Calculated properties

OFR2 gives a palladium atom occupying a platinum lattice site (Pd_Pt) in PtNi3GeSi3 in R3 (1-in-4 replacement) (remark: doubtful: it includes the strain energy of another functional's geometry) a substitution energy of 0.03 eV.
DFT (r2SCAN) predicts that the (010) surface of Pb5SSe2Te2 in Immm (9.3 Å film) has a surface energy γ of 0.23 J/m².
PET-OMat-S (machine-learned potential) gives the (101) surface of Nb3B2 in P4/mbm (5.8 Å film) a surface energy γ of 3.14 J/m².
MS0 predicts that a cadmium atom occupying a silver lattice site (Cd_Ag) (site 2 of 2) in Ag2La4HgSn in Pmmm (doped with 25% cadmium) has a D(E) averaged from about 0.4 eV below to about 0.4 eV above EF of 0.929 states/eV per atom.